Au2Sc2Zn3 (No. 12), (100) surface, 8.8 Å film
functional: PBEsol
E_surf: 1.5 J m⁻²

CaMg5Se6 (No. 12), (010) surface, 11.7 Å film
functional: r2SCAN
E_surf: 0.9 J m⁻²

As3GaIn2 (No. 36), (100) surface, 4.1 Å film
functional: PET-OMat-S (machine-learned potential)
E_surf: 0.4 J m⁻²

GaIr2LaTi (No. 119), (100) surface, 6.1 Å film
functional: optB88-vdW
remark: doubtful: it includes the strain energy of another functional's geometry
E_surf: 1.8 J m⁻²

TiNbAl (P63/mmc), (10-10) surface, 7.9 Å film
functional: PBEsol
E_surf: 2.5 J m⁻²

Be2HgSe4Zn (No. 8), (010) surface, 9.7 Å film
functional: HSE06
E_surf: 0.2 J m⁻²

GaPdY (No. 62), (001) surface, 11.3 Å film
functional: r2SCAN
E_surf: 1.6 J m⁻²

BaSi2 (P4332), (001) surface, 11.7 Å film
functional: LDA
remark: doubtful: it includes the strain energy of another functional's geometry
E_surf: 0.9 J m⁻²

Ta5Nb4Ru (P4/mmm), (110) surface, 9.1 Å film
functional: r2SCAN
E_surf: 2.5 J m⁻²

Ag2BaBi2 (No. 129), (100) surface, 7.4 Å film
functional: PBEsol
E_surf: 0.6 J m⁻²

YCu3P2 (P-3m1), (11-20) surface, 3.9 Å film
functional: PET-OMat-S (machine-learned potential)
E_surf: 0.9 J m⁻²

Al2CoTi (No. 160), (11-20) surface, 7.1 Å film
functional: MACE-MPA-0 (machine-learned potential)
E_surf: 1.4 J m⁻²

Ag2BeS4Sn (No. 82), (100) surface, 8.4 Å film
functional: HSE06
E_surf: 0.7 J m⁻²

Hf2In5 (No. 127), (100) surface, 15.3 Å film
functional: MACE-MPA-0 (machine-learned potential)
E_surf: 1.0 J m⁻²

CuGe2Hf (No. 129), (100) surface, 3.8 Å film
functional: HISS+SOC
remark: doubtful: it includes the strain energy of another functional's geometry
E_surf: 1.5 J m⁻²

BiCl6CoTl (No. 149), (11-20) surface, 13.4 Å film
functional: HSE06
E_surf: 0.1 J m⁻²